[GGA-PBE] tetragonal intermetallic Mg₂Zn (I4/mmm, no. 139), (101) surface, 12.4-Å-thick slab: mean distance to the nearest neighbour = 2.857 Å, distance between the film's outermost nuclei = 11.22 Å, shortest distance between two atoms = 2.841 Å
[GGA-PBEsol] ZrTiSi2 (Pmc21), (010) surface, 5.1 Å film: mean distance to the nearest neighbour = 2.506 Å, distance between the film's outermost nuclei = 4.201 Å, shortest distance between two atoms = 2.388 Å